Calculated properties

Within MS-PBEl, a (100)-oriented surface of In3GaP4 in I-42m (14.4 Å thick) is found to have an electron affinity of 3.89 eV.